First-principles data

## Y2FeCo3 [P63/mmc], (10-10) surface, 13.2 Å film
DFT (PBEsol) results
specific surface energy: 1.57 J/m²

## CsUTiTe5 [Pmma]
MVS results
net magnetic moment μ: 0.33 μ_B/atom

## intermetallic LaIr$_2$In$_2$ (100) surface [I4/mmm, #139], 4.3-Å-thick slab
vdW-DF-cx results
N(E) within ~0.2 eV of E$_F$: 0.535 states/eV per atom

## cadmium mercury zinc selenide Cd$_2$HgZn$_3$Se$_6$ [Cm, #8]
hybrid DFT (HSE06) results
calculated largest eigenvalue gap in the neighborhood of the Fermi level: 1.436 eV
calculated E$_{gap}$ (HOMO-LUMO): 1.436 eV

## V2CAs2 [R-3m]
vdW-DF-cx results
remark: doubtful: it includes the strain energy of another functional's geometry
formation energy per atom: -0.42 eV per atom

## intermetallic PdAuIn$_2$ [Fm-3m, #225]
DFT (PBEsol) results
N(E) within ~0.2 eV of E$_F$: 0.251 states/eV per atom
average band velocity magnitude at E$_F$: 11.18 10⁵ m/s

## intermetallic Ta$_4$Pt [P-1, #2]
PET-MAD-S 1.6 (machine-learned potential) results
average volume per atom: 17.4 Å³/atom

## Hg$_2$SSe (110) surface [I-42d, #122], 8.5-Å-thick slab
hybrid DFT (HSE06) results
IP: 5.93 eV

## potassium sodium niobium selenide K$_2$NaNbSe$_4$ [I-42m, #121], (100) facet, 8.0-Å-thick slab
hybrid DFT (HSE06) results
⟨d$_{NN}$⟩: 2.709 Å

## palladium selenide Pd$_3$Se$_2$ [R32, #155]
MS1 results
remark: doubtful: it includes the strain energy of another functional's geometry
formation energy per atom: -0.30 eV per atom

## intermetallic Y$_6$Zn$_5$Sn [C2/m, #12], point defect $\mathrm{Ni_{Zn}}$ (site 2 of 3), 1-in-10 replacement
WC results
N(E) within ~0.4 eV of E$_F$: 0.762 states/eV per atom

## Se$_2$Te$_2$TiZr [P3m1, #156]
rev-vdW-DF2 results
N(E) within ~0.4 eV of E$_F$: 0.413 states/eV per atom

## Br$_2$HK [I4/mcm, #140]
HISS+SOC results
electron effective mass m*: 0.36 m_0

## intermetallic YScCu (110) surface [I4mm, #107], 7.0-Å-thick slab
r2SCAN+D3(BJ)-ATM results
calculated VBM–CBM gap: 0.00 eV

## NbSn2PtS8 [P2/m], sheet, 1 layer
rVV10 results
calculated VBM–CBM gap: 0.00 eV

## intermetallic Mn$_2$NiAl$_3$ (101) surface [P4/mmm, #123], 8.0-Å-thick slab
HISS results
vacuum work function: 4.07 eV

## CdCu$_2$Se$_3$SnTe [P1, #1]
HSE12s results
calculated largest eigenvalue gap in the neighborhood of the Fermi level: 0.859 eV
calculated E$_{gap}$ (HOMO-LUMO): 0.859 eV

## intermetallic Pt$_5$In [P-62m, #189], point defect $\mathrm{Zn_{Pt}}$ (next to 2 In and 10 Pt), 1-in-30 replacement
hybrid DFT (HSE06) results
N(E) within ~0.4 eV of E$_F$: 0.661 states/eV per atom

## tantalum molybdenum rhenium selenide TaMoReSe$_6$, point defect $\mathrm{As_{Se}}$ (next to 1 Mo and 2 Re) in a sheet, 1-in-18 replacement
r2SCAN+D3(BJ) results
net μ$_{spin}$ per cell: 1 μB
largest on-site spin moment: 0.294 μB

## chromium molybdenum arsenide CrMoAs$_2$ [Pmc2$_1$, #26], (010) facet, 6.2-Å-thick slab
HSEsol results
vacuum work function: 3.21 eV

## niobium iridium aluminum silicide Nb$_2$Ir$_6$AlSi$_3$ [I4mm, #107]
MACE-MPA-0 (machine-learned potential) results
average volume per atom: 14.1 Å³/atom

## titanium(IV) sulfide, point defect $\mathrm{Te_{S}}$ in a sheet, 1-in-24 replacement
HSEsol results
calculated largest eigenvalue gap in the neighborhood of the Fermi level: 0.500 eV
calculated E$_{gap}$ (HOMO-LUMO): 0.500 eV

## intermetallic MoPd$_2$ (100) surface [Cmcm, #63], 8.2-Å-thick slab
r2SCAN+SOC results
vacuum work function: 4.97 eV

## intermetallic Ti$_2$ZnAl$_3$ [Cmmm, #65]
hybrid DFT (HSE06) results
N(E) within ~0.2 eV of E$_F$: 0.329 states/eV per atom

## intermetallic SrPtIn (001) surface [P2$_1$3, #198], 10.5-Å-thick slab
DFT (r2SCAN) results
⟨d$_{NN}$⟩: 2.757 Å
distance between the top and bottom atomic planes of the slab: 9.220 Å
separation of the closest pair of atoms: 2.582 Å

## magnesium zinc oxide Mg$_3$ZnO$_4$ [P-43m, #215], point defect $\mathrm{Zn_{Mg}}$ (q = 0), 32-site supercell, all Δμ = 0 relative to the elemental phases
hybrid DFT (HSE06) results
remark: doubtful: it includes the strain energy of another functional's geometry
formation energy: 2.31 eV

## vanadium carbide V$_3$C [Pmmn, #59], (100) facet, 6.2-Å-thick slab
DFT (r2SCAN) results
remark: doubtful: the run may have ended in a false, metastable or unconverged electronic or spin state
net magnetic moment μ: 0.45 μ_B/atom

## vanadium aluminum selenide V$_4$AlSe$_8$ [F-43m, #216], point defect $\mathrm{Se_{i}}$ (q = 0), 26-atom supercell
DFT (PBEsol) results
N(E) within ~0.4 eV of E$_F$: 0.451 states/eV per atom
spin polarisation of the electronic states near the Fermi level: -6.11 %
net μ$_{spin}$ per cell: 5.742 μB
largest on-site spin moment: 1.323 μB

## As$_3$Bi$_2$PSn$_8$ [Pm, #6]
DFT (PBEsol) results
N(E) within ~0.4 eV of E$_F$: 0.407 states/eV per atom
E$_{mix}$ (ref. Sn$_4$BiP$_2$ and Sn$_4$BiAs$_2$, both R-3m): 1.371 meV per atom

## L1₂-ordered AgPd$_3$ (111) surface, 11.3-Å-thick slab
BEEF-vdW results
vacuum work function: 5.27 eV

## orthorhombic-II hafnia, point defect $\mathrm{As_{O}}$ (3-fold site), 1-in-16 replacement
rMS-RPBEl results
net μ$_{spin}$ per cell: 0.998 μB
largest on-site spin moment: 0.289 μB

## cubic magnesium silicide, point defect $\mathrm{Bi_{Si}}$, 1-in-16 replacement
DFT (r2SCAN) results
lattice parameter a: 6.369 Å
average nearest-neighbor distance at the 8-coordinate dopant site: 2.940 Å
atomic volume change ΔΩ/Ω$_0$: 1.504 %